crystal; system; method; remark; vertical level above valence band of amorphous Si3N4 (charge -2 to -3) [eV]; relaxation energy after the vertical transition (charge -2 to -3) [eV]; vertical level above valence band of amorphous Si3N4 (charge -3 to -2) [eV]; relaxation energy after the vertical transition (charge -3 to -2) [eV]; mass-weighted displacement ΔQ between the charge states (-2/-3) [amu^½ Å]
V_N near the SiO2/Si3N4 interface; distance to interface 1 = 4.6 Å, in a-Si3N4, Si coordination number 3; HSE06; "one site in one model; the glass itself may hold the carrier; not converged with the cell's size; this method missed its lab check; includes rebonding"; 5.29; 1.09; 2.78; 1.42; 11.2